Relaxed structures from a DFT study of these cases, among others:
- a bilayer of PtSSe (Se-Pt-S from the bottom) on GaS in AbbA BcA stacking; sites lettered from the bottom, anions in capitals, strained to a common lattice
- a bilayer of PtSSe (Se-Pt-S from the bottom) on GaS in AbbA CaB stacking; sites lettered from the bottom, anions in capitals, strained to a common lattice
- a bilayer of PtSSe (Se-Pt-S from the bottom) on GaS midway between AbbA BcA and AbbA CaB stacking; sites lettered from the bottom, anions in capitals, strained to a common lattice
- a bilayer of PtSSe (Se-Pt-S from the bottom) on GaS in AbbA AbC stacking; sites lettered from the bottom, anions in capitals, strained to a common lattice
- a bilayer of PtSSe (Se-Pt-S from the bottom) on GaS sliding from AbbA BcA to AbbA CaB stacking; sites lettered from the bottom, anions in capitals, strained to a common lattice
- a bilayer of PtSSe (Se-Pt-S from the bottom) on GaS with its upper layer shifted 1/6 of the cell's long diagonal from AbbA AbC stacking; sites lettered from the bottom, anions in capitals, strained to a common lattice
- a bilayer of PtSSe (Se-Pt-S from the bottom) on GaS with its upper layer shifted 5/12 of the cell's long diagonal from AbbA AbC stacking; sites lettered from the bottom, anions in capitals, strained to a common lattice
- a bilayer of PtSSe (Se-Pt-S from the bottom) on GaS with its upper layer shifted 7/12 of the cell's long diagonal from AbbA AbC stacking; sites lettered from the bottom, anions in capitals, strained to a common lattice

They can include metastable forms, forms that only their symmetry keeps from distorting, and reference structures, such as a clean host or a free molecule. Many lattices were held, and may come from another functional.

A free-standing sheet (2 Ga, 1 Pt, 3 S and 1 Se atoms), relaxed in r2SCAN+rVV10:
7
Lattice="3.1097 -1.7954 0 3.1097 1.7954 0 0 0 25" pbc="T T F"
S 0 0 6.997
Ga 2.073 0 8.067
Ga 2.073 0 10.505
S 0 0 11.575
Se 0 0 15.437
Pt 2.073 0 16.8
S 4.146 0 18.034

A free-standing sheet (2 Ga, 1 Pt, 3 S and 1 Se atoms), relaxed in r2SCAN+rVV10 with the layers' lateral shift held:
7
Lattice="3.1097 -1.7954 0 3.1097 1.7954 0 0 0 25" pbc="T T F"
S 0.01 0 7.125
Ga 2.083 0 8.195
Ga 2.065 0 10.633
S 6.208 0 11.703
Se 1.039 0 15.292
Pt 3.108 0 16.654
S 5.182 0 17.888

A free-standing sheet (2 Ga, 1 Pt, 3 S and 1 Se atoms), relaxed in r2SCAN+rVV10:
7
Lattice="3.1097 -1.7954 0 3.1097 1.7954 0 0 0 25" pbc="T T F"
S 0 0 7.32
Ga 2.073 0 8.39
Ga 2.073 0 10.828
S 0 0 11.897
Se 2.073 0 15.117
Pt 4.146 0 16.475
S 0 0 17.711

A free-standing sheet (2 Ga, 1 Pt, 3 S and 1 Se atoms), relaxed in r2SCAN+rVV10 with the layers' lateral shift held:
7
Lattice="3.1097 -1.7954 0 3.1097 1.7954 0 0 0 25" pbc="T T F"
S 6.215 0 7.284
Ga 2.069 0 8.354
Ga 2.077 0 10.792
S 0.005 0 11.861
Se 2.59 0 15.143
Pt 4.666 0 16.502
S 0.518 0 17.737

A free-standing sheet (2 Ga, 1 Pt, 3 S and 1 Se atoms), relaxed in r2SCAN+rVV10 with the layers' lateral shift held:
7
Lattice="3.1097 -1.7954 0 3.1097 1.7954 0 0 0 25" pbc="T T F"
S -0.001 0 7.265
Ga 2.072 0 8.335
Ga 2.075 0 10.773
S 0 0 11.843
Se 3.109 0 15.16
Pt 5.184 0 16.521
S 1.036 0 17.755

A free-standing sheet (2 Ga, 1 Pt, 3 S and 1 Se atoms), relaxed in r2SCAN+rVV10 with the layers' lateral shift held:
7
Lattice="3.1097 -1.7954 0 3.1097 1.7954 0 0 0 25" pbc="T T F"
S 0.004 0 7.294
Ga 2.077 0 8.364
Ga 2.071 0 10.802
S 6.214 0 11.872
Se 3.629 0 15.128
Pt 5.701 0 16.489
S 1.554 0 17.723

A free-standing sheet (2 Ga, 1 Pt, 3 S and 1 Se atoms), relaxed in r2SCAN+rVV10:
7
Lattice="3.1097 -1.7954 0 3.1097 1.7954 0 0 0 25" pbc="T T F"
S 0 0 7.335
Ga 2.073 0 8.405
Ga 2.073 0 10.844
S 0 0 11.913
Se 4.146 0 15.095
Pt 0 0 16.456
S 2.073 0 17.69

A free-standing sheet (2 Ga, 1 Pt, 3 S and 1 Se atoms), relaxed in r2SCAN+rVV10 with the layers' lateral shift held:
7
Lattice="3.1097 -1.7954 0 3.1097 1.7954 0 0 0 25" pbc="T T F"
S 6.21 0 7.129
Ga 2.064 0 8.199
Ga 2.08 0 10.637
S 0.012 0 11.707
Se 5.18 0 15.287
Pt 1.038 0 16.649
S 3.111 0 17.883

A free-standing sheet (2 Ga, 1 Pt, 3 S and 1 Se atoms), relaxed in rev-vdW-DF2:
7
Lattice="3.1295 -1.8068 0 3.1295 1.8068 0 0 0 25" pbc="T T F"
S 0 0 7.001
Ga 2.086 0 8.087
Ga 2.086 0 10.542
S 0 0 11.632
Se 0 0 15.416
Pt 2.086 0 16.786
S 4.173 0 18.019

A free-standing sheet (2 Ga, 1 Pt, 3 S and 1 Se atoms), relaxed in rev-vdW-DF2 with the layers' lateral shift held:
7
Lattice="3.1295 -1.8068 0 3.1295 1.8068 0 0 0 25" pbc="T T F"
S 0.013 0 7.129
Ga 2.099 0 8.216
Ga 2.075 0 10.67
S 6.245 0 11.76
Se 1.045 0 15.271
Pt 3.128 0 16.64
S 5.215 0 17.873

A free-standing sheet (2 Ga, 1 Pt, 3 S and 1 Se atoms), relaxed in rev-vdW-DF2:
7
Lattice="3.1295 -1.8068 0 3.1295 1.8068 0 0 0 25" pbc="T T F"
S 0 0 7.333
Ga 2.086 0 8.419
Ga 2.086 0 10.874
S 0 0 11.963
Se 2.086 0 15.086
Pt 4.173 0 16.45
S 0 0 17.686

A free-standing sheet (2 Ga, 1 Pt, 3 S and 1 Se atoms), relaxed in rev-vdW-DF2 with the layers' lateral shift held:
7
Lattice="3.1295 -1.8068 0 3.1295 1.8068 0 0 0 25" pbc="T T F"
S 6.252 0 7.294
Ga 2.08 0 8.38
Ga 2.093 0 10.835
S 0.007 0 11.924
Se 2.607 0 15.115
Pt 4.696 0 16.48
S 0.522 0 17.716

A free-standing sheet (2 Ga, 1 Pt, 3 S and 1 Se atoms), relaxed in rev-vdW-DF2 with the layers' lateral shift held:
7
Lattice="3.1295 -1.8068 0 3.1295 1.8068 0 0 0 25" pbc="T T F"
S 6.258 0 7.272
Ga 2.085 0 8.359
Ga 2.089 0 10.813
S 0 0 11.902
Se 3.129 0 15.136
Pt 5.217 0 16.503
S 1.042 0 17.738

A free-standing sheet (2 Ga, 1 Pt, 3 S and 1 Se atoms), relaxed in rev-vdW-DF2 with the layers' lateral shift held:
7
Lattice="3.1295 -1.8068 0 3.1295 1.8068 0 0 0 25" pbc="T T F"
S 0.005 0 7.304
Ga 2.091 0 8.391
Ga 2.083 0 10.846
S 6.252 0 11.935
Se 3.652 0 15.099
Pt 5.738 0 16.467
S 1.564 0 17.701

A free-standing sheet (2 Ga, 1 Pt, 3 S and 1 Se atoms), relaxed in rev-vdW-DF2:
7
Lattice="3.1295 -1.8068 0 3.1295 1.8068 0 0 0 25" pbc="T T F"
S 0 0 7.343
Ga 2.086 0 8.43
Ga 2.086 0 10.885
S 0 0 11.974
Se 4.173 0 15.07
Pt 0 0 16.437
S 2.086 0 17.672

A free-standing sheet (2 Ga, 1 Pt, 3 S and 1 Se atoms), relaxed in rev-vdW-DF2 with the layers' lateral shift held:
7
Lattice="3.1295 -1.8068 0 3.1295 1.8068 0 0 0 25" pbc="T T F"
S 6.247 0 7.132
Ga 2.075 0 8.219
Ga 2.096 0 10.673
S 0.014 0 11.762
Se 5.214 0 15.267
Pt 1.044 0 16.636
S 3.131 0 17.87

A free-standing sheet (2 Ga, 1 Pt, 3 S and 1 Se atoms), relaxed in optB86b-vdW:
7
Lattice="3.1244 -1.8039 0 3.1244 1.8039 0 0 0 25" pbc="T T F"
S 0 0 7.003
Ga 2.083 0 8.091
Ga 2.083 0 10.542
S 0 0 11.633
Se 0 0 15.407
Pt 2.083 0 16.78
S 4.166 0 18.015

A free-standing sheet (2 Ga, 1 Pt, 3 S and 1 Se atoms), relaxed in optB86b-vdW with the layers' lateral shift held:
7
Lattice="3.1244 -1.8039 0 3.1244 1.8039 0 0 0 25" pbc="T T F"
S 0.013 0 7.129
Ga 2.096 0 8.217
Ga 2.071 0 10.667
S 6.234 0 11.758
Se 1.044 0 15.266
Pt 3.123 0 16.637
S 5.206 0 17.873

A free-standing sheet (2 Ga, 1 Pt, 3 S and 1 Se atoms), relaxed in optB86b-vdW:
7
Lattice="3.1244 -1.8039 0 3.1244 1.8039 0 0 0 25" pbc="T T F"
S 0 0 7.329
Ga 2.083 0 8.418
Ga 2.083 0 10.868
S 0 0 11.958
Se 2.083 0 15.084
Pt 4.166 0 16.451
S 0 0 17.689

A free-standing sheet (2 Ga, 1 Pt, 3 S and 1 Se atoms), relaxed in optB86b-vdW with the layers' lateral shift held:
7
Lattice="3.1244 -1.8039 0 3.1244 1.8039 0 0 0 25" pbc="T T F"
S 6.242 0 7.29
Ga 2.076 0 8.378
Ga 2.09 0 10.829
S 0.007 0 11.919
Se 2.602 0 15.114
Pt 4.688 0 16.482
S 0.521 0 17.719

A free-standing sheet (2 Ga, 1 Pt, 3 S and 1 Se atoms), relaxed in optB86b-vdW with the layers' lateral shift held:
7
Lattice="3.1244 -1.8039 0 3.1244 1.8039 0 0 0 25" pbc="T T F"
S 6.248 0 7.27
Ga 2.081 0 8.358
Ga 2.085 0 10.809
S 0 0 11.899
Se 3.124 0 15.133
Pt 5.208 0 16.503
S 1.041 0 17.739

A free-standing sheet (2 Ga, 1 Pt, 3 S and 1 Se atoms), relaxed in optB86b-vdW with the layers' lateral shift held:
7
Lattice="3.1244 -1.8039 0 3.1244 1.8039 0 0 0 25" pbc="T T F"
S 0.005 0 7.3
Ga 2.088 0 8.389
Ga 2.08 0 10.84
S 6.242 0 11.93
Se 3.646 0 15.099
Pt 5.728 0 16.469
S 1.561 0 17.705

A free-standing sheet (2 Ga, 1 Pt, 3 S and 1 Se atoms), relaxed in optB86b-vdW:
7
Lattice="3.1244 -1.8039 0 3.1244 1.8039 0 0 0 25" pbc="T T F"
S 0 0 7.34
Ga 2.083 0 8.429
Ga 2.083 0 10.88
S 0 0 11.97
Se 4.166 0 15.067
Pt 0 0 16.437
S 2.083 0 17.674

A free-standing sheet (2 Ga, 1 Pt, 3 S and 1 Se atoms), relaxed in optB86b-vdW with the layers' lateral shift held:
7
Lattice="3.1244 -1.8039 0 3.1244 1.8039 0 0 0 25" pbc="T T F"
S 6.236 0 7.131
Ga 2.071 0 8.22
Ga 2.093 0 10.67
S 0.015 0 11.761
Se 5.205 0 15.262
Pt 1.042 0 16.634
S 3.126 0 17.869

A free-standing sheet (2 Ga, 1 Pt, 3 S and 1 Se atoms), relaxed in LDA:
7
Lattice="3.0849 -1.7811 0 3.0849 1.7811 0 0 0 25" pbc="T T F"
S 0 0 7.077
Ga 2.057 0 8.145
Ga 2.057 0 10.556
S 0 0 11.626
Se 0 0 15.378
Pt 2.057 0 16.73
S 4.113 0 17.938

A free-standing sheet (2 Ga, 1 Pt, 3 S and 1 Se atoms), relaxed in LDA with the layers' lateral shift held:
7
Lattice="3.0849 -1.7811 0 3.0849 1.7811 0 0 0 25" pbc="T T F"
S 0.009 0 7.209
Ga 2.066 0 8.277
Ga 2.049 0 10.687
S 6.159 0 11.758
Se 1.03 0 15.228
Pt 3.084 0 16.578
S 5.141 0 17.787

A free-standing sheet (2 Ga, 1 Pt, 3 S and 1 Se atoms), relaxed in LDA:
7
Lattice="3.0849 -1.7811 0 3.0849 1.7811 0 0 0 25" pbc="T T F"
S 0 0 7.447
Ga 2.057 0 8.515
Ga 2.057 0 10.926
S 0 0 11.996
Se 2.057 0 14.994
Pt 4.113 0 16.339
S 0 0 17.551

A free-standing sheet (2 Ga, 1 Pt, 3 S and 1 Se atoms), relaxed in LDA with the layers' lateral shift held:
7
Lattice="3.0849 -1.7811 0 3.0849 1.7811 0 0 0 25" pbc="T T F"
S 6.163 0 7.401
Ga 2.05 0 8.469
Ga 2.063 0 10.88
S 0.007 0 11.95
Se 2.57 0 15.033
Pt 4.629 0 16.38
S 0.514 0 17.591

A free-standing sheet (2 Ga, 1 Pt, 3 S and 1 Se atoms), relaxed in LDA with the layers' lateral shift held:
7
Lattice="3.0849 -1.7811 0 3.0849 1.7811 0 0 0 25" pbc="T T F"
S 6.168 0 7.378
Ga 2.055 0 8.446
Ga 2.059 0 10.857
S 0.001 0 11.928
Se 3.085 0 15.055
Pt 5.143 0 16.404
S 1.027 0 17.614

A free-standing sheet (2 Ga, 1 Pt, 3 S and 1 Se atoms), relaxed in LDA with the layers' lateral shift held:
7
Lattice="3.0849 -1.7811 0 3.0849 1.7811 0 0 0 25" pbc="T T F"
S 0.004 0 7.415
Ga 2.061 0 8.483
Ga 2.054 0 10.894
S 6.164 0 11.965
Se 3.6 0 15.012
Pt 5.656 0 16.362
S 1.541 0 17.572

A free-standing sheet (2 Ga, 1 Pt, 3 S and 1 Se atoms), relaxed in LDA:
7
Lattice="3.0849 -1.7811 0 3.0849 1.7811 0 0 0 25" pbc="T T F"
S 0 0 7.46
Ga 2.057 0 8.528
Ga 2.057 0 10.94
S 0 0 12.011
Se 4.113 0 14.972
Pt 0 0 16.322
S 2.057 0 17.532

A free-standing sheet (2 Ga, 1 Pt, 3 S and 1 Se atoms), relaxed in LDA with the layers' lateral shift held:
7
Lattice="3.0849 -1.7811 0 3.0849 1.7811 0 0 0 25" pbc="T T F"
S 6.161 0 7.215
Ga 2.048 0 8.283
Ga 2.064 0 10.694
S 0.011 0 11.764
Se 5.14 0 15.219
Pt 1.029 0 16.57
S 3.086 0 17.778

A free-standing sheet (2 Ga, 1 Pt, 3 S and 1 Se atoms), relaxed in r2SCAN+rVV10 with the layers' lateral shift held:
7
Lattice="3.1097 -1.7954 0 3.1097 1.7954 0 0 0 25" pbc="T T F"
S 3.109 1.784 7.205
Ga 2.073 -0.011 8.275
Ga 2.074 0.009 10.713
S 3.11 -1.782 11.783
Se 3.109 0.446 15.216
Pt 5.184 0.45 16.577
S 1.036 0.45 17.811
